Within r2SCAN, an O atom (bonded to 3 Ga; 3.94 Å from the defect) at interstitial H (charge -1; as H on metal; nearest metals In at 1.9 Å, In at 2.0 Å, Ga at 2.7 Å, In at 3.1 Å and Zn at 3.2 Å) in amorphous In-Ga-Zn oxide (In:Ga:Zn = 2:3:1) (remark: not checked against measurements; a learned potential made the glass; usually not the lowest form at this charge; includes a lasting rearrangement of the glass; without the cell's charged background, about 0.2 eV higher per unit of positive charge; with the core hole its sign may differ) is found to have an initial-state contribution to the O 1s binding energy shift from the average over O atoms in the defect-free film of 0.33 eV and an O 1s binding energy shift without final-state effects, relative to the same atom in the absence of the defect of -0.21 eV.
Within r2SCAN, a Zn atom (bonded to 4 O; 2.86 Å from the defect) at an O vacancy holding two H (charge +2; as one H on metal and a hydroxyl; the missing O was bonded to 4 In; nearest metals In at 2.2 Å, In at 2.2 Å, In at 2.5 Å, Zn at 3.0 Å and In at 3.1 Å) in amorphous InGaZnO_x (In/Ga/Zn molar ratio 2/1/3) (remark: such values missed their lab check; a learned potential made the glass; includes a lasting rearrangement of the glass) is found to have a ⁶⁷Zn C_Q of 24.1 MHz and a quadrupolar asymmetry parameter ηQ of 0.39.
Within HSE06-D3(BJ)//r2SCAN+rVV10 with a ωB97M-V cluster correction, the etch step (*NH)SiF2(CH3) + HF(g) + NH3(g) → *NH2 + NH3(g) + SiF3(CH3)(g) (HF breaking the last Si-N back bond, with NH3 as the proton's relay) on hydroxylated α-cristobalite SiO2(101) (4.9 OH/nm², single silanols) (1.63 nm² cell) (remark: not checked against measurements; a proton is already shared or passed in the adsorbed state) is found to have a combined adsorption energy E_ads of both molecules in the pre-reaction complex (negative if favourable) of -1.60 eV.
Within rev-vdW-DF2, SiH2Cl2 adsorbed on the (010) surface of NiSi with mixed Ni/Si termination (lattice parameters b < a < c) (remark: an adsorbate has partly split) is found to have a d_min(Cl–Si), adsorbate Cl to surface Si of 2.19 Å, a shortest silicon-silicon bond from adsorbate to surface of 2.37 Å and a largest Cl-Si bond length inside the adsorbate of 2.67 Å.
Be on C's site next to a vacancy of C in C (Fd-3m) (charge +1, spin 1/2, about Cs symmetry, nucleus: Be with 6 C at 1.95 to 2.07 Å, part of the defect, 2.03 Å from the atom with the most spin) was studied in PBEsol on HSE06 geometries (remark: may not be the lowest state of this charge), where its ⁹Be isotropic hyperfine interaction constant a equals 1.09 MHz, its ⁹Be anisotropic hyperfine parameter b (A∥ = a + 2b) equals -2.62 MHz, its beryllium-9 nuclear quadrupole coupling constant (NQCC) equals 1.02 MHz and its local spin population from Voronoi analysis equals 0.123 electrons.
Within r2SCAN, an O atom (bonded to 2 Ga and 1 Zn; 2.64 Å from the defect) at interstitial H (charge -1; as a hydroxyl; nearest metals Ga at 2.4 Å, Ga at 2.4 Å, Ga at 2.6 Å, Ga at 2.9 Å and Ga at 3.0 Å) in amorphous Ga-Zn oxide (Ga:Zn = 2:1) (remark: such values missed their lab check; a learned potential made the glass; metals trap two of the electrons; includes a lasting rearrangement of the glass) is found to have an oxygen-17 quadrupolar coupling C_Q of 4.68 MHz and a quadrupolar asymmetry parameter ηQ of 0.34.
Within rev-vdW-DF2//r2SCAN+rVV10, the reaction SiH2Cl2(g) + H* → SiH2Cl* + HCl(g) (exchange with a surface group; the molecule's Cl atom bonds to the surface group's H atom, and the rest of the molecule stays on the surface) at a surface In atom on H-covered InN(0001) (H on three top atoms in four, 1.30 nm² cell) (remark: not checked against measurements) is found to have an adsorption energy before reaction (negative if bound) of -0.55 eV.
Ti_Hf in an amorphous HfO2/amorphous SiO2 stack between TiN(001) electrodes with 1.7 excess O per nm² (11.4 Å from the electrode's outer plane at interface 1 (with the amorphous HfO2) and 0.8 Å from the boundary between the oxides, in the amorphous HfO2, at a site bonded to 6 O, 8.6×10¹³ per cm²) was studied in HSE06 (remark: one site in one model; includes a wider rearrangement of the stack; a hybrid's energy for a metal is a doubtful reference; not checked against measurements), where its formation enthalpy at the electrode's Fermi level, hcp titanium and hcp hafnium references equals 0.03 eV.
A random atom in amorphous Ga-Zn oxide (Ga:Zn = 1:2) (defect-free) was studied in LAK ΔSCF on r2SCAN geometries (remark: not checked against measurements; a learned potential made the glass), where its Zn 2p BE shift vs. the defect-free film's Zn mean (average of the 3 sites with 5 O as bonded neighbors) equals 0.08 eV.
Within LAK on r2SCAN geometries, an H atom (of a hydroxyl; nearest O at 0.974 and 2.60 Å; its O has Ga at 2.08 Å (which has 5 O), Ga at 2.12 Å (5 O), In at 2.28 Å (3 O)) at interstitial H (charge -1; as a hydroxyl; nearest metals Ga at 2.4 Å, Ga at 2.5 Å, In at 2.5 Å, Ga at 3.3 Å and Ga at 3.5 Å) in amorphous In-Ga-Zn oxide (In:Ga:Zn = 1:4:1) (remark: such values missed their lab check, which had only other elements; a learned potential made the glass; the structure isn't a minimum in HSE06; metals trap two of the electrons, and in HSE06 such forms are almost never as stable as charge +1; includes a lasting rearrangement of the glass) is found to have a NQCC C_Q for ²H of 0.280 MHz and a quadrupolar asymmetry parameter ηQ of 0.04.
Adsorbed Si* on the (0001) facet of Ru (P63/mmc) (unreconstructed, with the B step (close-packed, with a triangular microfacet), on the vicinal (01-19) surface with terraces 10.5 Å wide on average, between A and B steps in turn, one Si per 8.1 Å of step, with Si at the step, bonded to 1 Ru of the step's foot, 2 Ru of the terrace and 2 Ru of the step's edge) was studied in PBEsol (remark: not checked against measurements), where its energy relative to the most stable terrace site equals -0.83 eV.
Within harmonic transition-state theory on RPBE//rev-vdW-DF2, the reaction IrF6* → IrF5* + F* on Ir(211) precovered with 3.7 B per nm² (1.09 nm² cell) (remark: may be too fast, as any rise to the separated fragments isn't counted; further bonds break past the saddle) is found to have a log10 of the forward rate coefficient in s⁻¹ at 200 °C of 13.0, a log10 of the forward rate coefficient in s⁻¹ at 300 °C of 13.1, a log10 of the forward rate coefficient in s⁻¹ at 400 °C of 13.1 and a log10 of the reactive sticking coefficient at 300 °C of 0.0.